Computed values

| formula | space group | case | theory | remark | result |
|---|---|---|---|---|---|
| a free-standing (101) film of 8 cation layers cut from tetragonal (P42/nmc) ZrO2 | - | indexed on a 3.6 × 3.6 × 5.2 Å cell, with 4 × (O replaced by 2 F) on each face per 45 Å² cell | r2SCAN+rVV10 | not checked against measurements; it may have no barrier to the lower form; only metastable | mean cation q_Bader (cation layer 1 from the higher-E_vac face) 2.75 e; mean cation q_Bader (cation layer 2 from the higher-E_vac face) 2.69 e; mean cation q_Bader (cation layer 3 from the higher-E_vac face) 2.69 e; mean cation q_Bader (cation layer 4 from the higher-E_vac face) 2.69 e; mean cation q_Bader (cation layer 5 from the higher-E_vac face) 2.69 e; mean cation q_Bader (cation layer 6 from the higher-E_vac face) 2.69 e |
| amorphous HfO2 with 6.7 OH groups/nm² | - | surface Hf atom (bonded to 7 O, and to O of the adsorbate; 2.5 Å below the adsorbate-free surface's top heavy atom) beside intact adsorbed Si(OEt)4, coverage = 0.84/nm2 | PBEsol ΔSCF on r2SCAN+rVV10 geometries | its lab check passed, but had no case like this; one small patch, and a learned potential made the glass; a bond of the surface opens; less sure for a transition metal in a compound | Hf 4f7/2 relative binding energy (substrate line set to zero) 0.50 eV |
| the reaction Al(N(CH3)2)2* → Al(N(CH3)2)* + N(CH3)2* on Al-terminated θ-CuAl2(001) precovered with 13.7 O per nm² | - | 1.46 nm² cell | RPBE//rev-vdW-DF2 | the layer has a lower arrangement that the search missed; the saddle has no imaginary mode on a rigid slab; the surface itself rearranges; the layer rearranges into a lower form than its reference; may include a further rebuilding of the surface | change in transition-state energy from the clean surface, with both energies relative to the gas -1.46 eV |
| amorphous SiO2 with 4.1 OH per nm² | - | etch step (*O)SiF3 + HF(g) + HF(g) → *OH + HF(g) + SiF4(g) (HF breaking the last Si-O back bond, with a second HF as the proton's relay; once the site has reacted with 2 HF), at a site where one Si atom starts bonded to F at 1.56, F at 1.57, F at 1.57, O at 1.60 Å, 1.45 nm² cell | ωB97M-V//r2SCAN+rVV10 with a CCSD(T) cluster correction | not checked against measurements; a better way to the gas may need less; one patch of a glass that a learned potential made; one site of one small amorphous model; the surface is metastable, as it has a lower form | desorption energy of the two gaseous products together 0.72 eV |
| AlCl3 + SiHCl3 → Al(SiCl3)Cl2 + HCl silylation transition state in the gas phase | - | on the singlet surface | ωB97X-D3(BJ) | - | length of the Al-Cl bond being cleaved 2.31 Å; breaking-bond Al-Cl MBO 0.67; length of the H-Si bond being cleaved 2.02 Å; breaking-bond H-Si MBO 0.24; interatomic distance R(Al-Si) of the incipient bond 2.54 Å; Mayer bond order of the developing aluminum–silicon bond 0.58 |
| wurtzite GaN with Er on 50% of the cation sites | - | stress-free, one quasi-random Ga24Er24N48 cell, lowest unconstrained path found for polarization reversal in 48 formula units | LDA | not checked against measurements; the saddle is unconfirmed | ferroelectric switching barrier 48.2 meV per formula unit |
| Mo3Al | Pm-3n | - | PBEsol on rescaled r2SCAN geometries | not checked against measurements | ballistic conductance per cross-sectional area of the bulk crystal for [010] transport at 300 K 0.556 ×10¹⁵ S/m² |
| single Li atom on freestanding monolayer h-BN with a single B vacancy whose 3 rim atoms are exchanged for O | - | - | HSE06+rVV10 on r2SCAN+rVV10 geometries | not checked against measurements | energy barrier for passing through the monolayer from the landing site 0.83 eV |
| interstitial H in amorphous Ga-Zn oxide (Ga:Zn = 1:5) | - | 150-atom sample no. 3 | DD-PBE0 + transition-state theory with r2SCAN prefactors | a learned potential made the glass; the activation energy is too high, to judge by measurements | Ea of defect diffusion in charge state +1, 100–400 °C 1.01 eV; log D0 (base 10, D0 in cm²/s) from the Arrhenius relation D = D0 exp(-Ea/kT), q = +1, 100 to 400 °C -1.4 |
| pristine (001) facet of C54-type TiSi2 | - | surface Ti atom (bonded to 8 Si, and to Cl and Ti of the adsorbate; level with the adsorbate-free surface's top heavy atom; one of 2 alike) beside reacted TiCl4 (split into Cl3Ti (on Si and Ti) and Cl (on Ti)), coverage = 0.64/nm2 | PBEsol ΔSCF on r2SCAN+rVV10 geometries | its lab check passed, but had no case like this; the thin slab distorts; the surface is metastable, as it has a lower form; its calibration, in a metal, may not carry over; other products may be lower | binding energy Eb of the titanium 2p3/2 level with respect to the Fermi energy after calibration to one experimental line 453.94 eV |
| amorphous TiO2 with 4.1 OH/nm² | - | trimethoxy(propyl)silane adsorbed, surface cell area 1.46 nm², p = 10 Pa | transition-state theory on rev-vdW-DF2//r2SCAN+rVV10 | not checked against measurements; one patch of a glass that a learned potential made | log10(θ) at adsorption-desorption equilibrium for the intact molecule, 250 °C, reactions ignored -6.0 |
| polar orthorhombic (Pca21) ZrO2 with Sc on 6.25% of the cation sites and compensating vacancies on 1.56% of the O sites | - | (111) film at -3% biaxial strain, one quasi-random Zr30Sc2O63 cell, uniform polarization reversal with the polar and spacer layers swapping roles | HSE06 on r2SCAN+rVV10 geometries | not checked against measurements | ferroelectric switching barrier 29.1 meV per formula unit |
| amorphous In-Ga-Zn oxide (In:Ga:Zn = 1:2:1) | - | Zn atom (with a share of the trapped electrons; neighbours O at 1.97, 1.97 and 2.20 Å; nearest metal Zn at 2.47 Å; 3.68 Å from the defect) at interstitial H (charge -1; as a hydroxyl; nearest metals Ga at 2.5 Å, Ga at 2.6 Å, Ga at 2.6 Å, In at 2.7 Å and Ga at 3.4 Å) | r²SCAN | such values missed their lab check; a learned potential made the glass; metals trap two of the electrons, and in HSE06 such forms are almost never as stable as charge +1; includes a lasting rearrangement of the glass | C_Q(⁶⁷Zn) 23.0 MHz; asymmetry parameter η of the electric field gradient tensor 0.47 |
| gas-phase dissociative ionization e⁻ + HfCl3(NHtBu) → HfCl2(NHtBu)⁺ (rearranged) + Cl + 2 e⁻ | - | - | ωB97M-V//ωB97X-D3(BJ) | not checked against measurements | reaction threshold energy from thermochemistry at 0 K 11.72 eV |
| SiFCH3 on the (111) surface of iridium | - | - | optB88-vdW//rev-vdW-DF2 | the same calculation in rev-vdW-DF2 missed its lab check | E_form using CH4, SiH4, HF and H2 gases as references -2.92 eV |
| hydroxylated tetragonal SrTiO3(001), SrO-ended, with 3.3 OH that bridge two Sr and 3.3 lattice OH per nm² | - | surface Ti atom (bonded to 6 O; 3.5 Å below the surface's top heavy atom; one of 4 alike) | r2SCAN+rVV10 | the real surface's full reconstruction is left out; the surface is metastable, as it has a lower form | length of the shortest titanium–oxygen bond 1.85 Å; longest Ti–O bond 2.02 Å |
| Y,Ta-codoped polar orthorhombic HfO2 (Pca2₁) with 6.25% Y and 6.25% Ta on the cation sites | - | zero stress, one Hf28Y2Ta2O64 special quasirandom structure (SQS) | r2SCAN+rVV10 | - | ECN(O) 3.4; average bond distance of O to its bonded neighbors 2.129 Å |
| SnO2 (P42/mnm) heavily doped with P to 1.1×10²¹ cm⁻³ (4.17% substitution of Sn) | - | periodically repeated neutral dopants, lattice constants fixed at the undoped r2SCAN values, no SOC | LAK on r2SCAN geometries | not checked against measurements | electron Fermi energy referenced to the conduction band edge 1.272 eV |
| IGZO | P2/m, no. 10 | complex of the hydrogen interstitial and a zinc-site vacancy, Ga and Zn ordered in rows, charge 0, spin 1/2, about C1 symmetry, nucleus: Ga with 4 O at 1.82 to 1.88 Å, 2.69 Å from the atom with the most spin | DD-PBE0 on HSE06 geometries | this charge is never the stable one | N↑ − N↓ in the atom's Voronoi cell -0.003 electrons |
| gas-phase DEA reaction NiOBr + e⁻ → NiO + Br⁻ | - | - | ωB97M-V//ωB97X-D3(BJ) | not checked against measurements | reaction threshold energy from thermochemistry at 0 K -0.30 eV |
| dissociation of Ru(TMM)(CO)* into Ru(CO)* and TMM* on Ru(0001) | - | tmm: trimethylenemethane | optB88-vdW//rev-vdW-DF2 | the same calculation in rev-vdW-DF2 missed its lab check; close to its periodic image, so may depend on the cell's size | energy barrier for the surface reaction from the adsorbed initial state 0.64 eV |
| gas-phase reaction Zr(SiCl3)(NMe2)3 → Zr(NMe2)3 + SiCl3 | - | - | a collision-limit estimate on PBE0-D3(BJ) | not checked against measurements | log10 of an upper bound on the high-pressure rate constant in s⁻¹ at 200 °C -15.1; log10 of an upper bound on the high-pressure rate constant in s⁻¹ at 300 °C -9.0; log10 of an upper bound on the high-pressure rate constant in s⁻¹ at 400 °C -4.7 |
| hydrolysis of the Si–N bond in the silicon nitride cluster model Si(NH2)2F-NHSiH3 by water in aqueous solution | - | no further explicit waters, etchant at 1 mol/L, associative path | ωB97M-V/C-PCM//B3LYP-D4 | this method missed its lab check; the change with temperature is unreliable; probably overstates the barrier, as another protonated group would leave first; ωB97M-V's Si-N barriers are far below those from measured etch rates | log10 k (Eyring, per bond, k in s⁻¹, 80 °C, pure water) -5.4; log10 k (Eyring, per bond, k in s⁻¹, 160 °C, pure water) -2.0 |
| reaction (MeCp)* → cyclo[C(CH2)CHCHCHCH]* + H* on Sc/Si-terminated ScSi(010) (axes c < a < b) | - | - | rev-vdW-DF2 | this method missed its lab check | energy barrier for the surface reaction from the adsorbed initial state 0.96 eV |
| copper | Fm-3m, no. 225 | kink in a densely packed, square-faceted step of type A on the (111) facet, vicinal model: unreconstructed (659), interkink distance = 8.8 Å, terrace width = 8.3 Å, Cu site average for coordination 10 within 3.03 Å | PBEsol | - | displacement u⊥ from the bulk lattice site (normal to the vicinal plane, positive outwards) 0.05 Å; average change from bulk in the lengths of bonds to neighboring atoms 0.0 %; centre of the occupied d band (εd − EF) -2.67 eV |
| gaseous BH3(thf) | - | name: trihydrido(tetrahydrofuran)boron | ωB97M-V//ωB97X-D3(BJ) | not checked against measurements; the ion is at best metastable; a dipole-bound anion wouldn't show in this basis | adiabatic electron affinity for forming the anion as weakly bound fragments -0.53 eV |
| an isolated pair of neutral He and S atoms | - | lowest electronic state found | scalar-relativistic r2SCAN | - | highest occupied molecular orbital (HOMO) energy at r = 0.25 Å -9.63 eV; highest occupied molecular orbital (HOMO) energy at r = 0.3 Å -9.16 eV; highest occupied molecular orbital (HOMO) energy at r = 0.35 Å -8.61 eV; highest occupied molecular orbital (HOMO) energy at r = 0.4 Å -8.23 eV; highest occupied molecular orbital (HOMO) energy at r = 0.45 Å -8.01 eV; highest occupied molecular orbital (HOMO) energy at r = 0.5 Å -7.88 eV |
| isolated As⁰–La⁰ atom pair | - | lowest electronic state found, interaction energy divided by the bare nuclear Coulomb repulsion | scalar-relativistic r2SCAN | not checked against measurements | screening function at r = 0.7 Å 0.0227; screening function at r = 0.8 Å 0.0156; screening function at r = 0.9 Å 0.0109; screening function at r = 1 Å 0.00788 |
| As2Se3 | C2/m | interstitial Ru | r2SCAN+rVV10 | a lower state may be missing; the spin is unsure | number of singly occupied orbitals in the +2 charge state 0.0; number of singly occupied orbitals in the 0 charge state 0.0 |
| ordered Hf0.5Zr0.5O2 | P-1, no. 2 | arsenic-on-hafnium substitution, chemically ordered alloy, elemental reservoirs (Δμi = 0 for all species) | rev-vdW-DF2 with HSE06 band edges | not checked against measurements | defect formation energy with EF halfway between the VBM and CBM 7.66 eV; defect charge state q (EF at midgap) -1 e |
| a-In–Ga–Zn–O with cation ratio In:Ga:Zn = 2:2:1 | - | O atom (bonded to 3 In and 1 Zn at 2.10 to 2.19 Å), quenched structure 8, no defects | HSE06 on r2SCAN geometries | such values missed their lab check; a learned potential made the glass | ¹⁷O QCC (C_Q) 1.60 MHz |
| Al in place of one Ni atom 3.3 Å below the Ni/Si-terminated NiSi(010) surface | - | axes b < a < c | RPBE on rescaled rev-vdW-DF2 geometries | the same calculation in rev-vdW-DF2 missed its lab check on pure metals | substitution energy of Al for Ni relative to solid Al and ferromagnetic bulk Ni 1.83 eV; segregation energy relative to the equivalent site 5.0 Å below the surface (negative if this site is favored) -0.06 eV |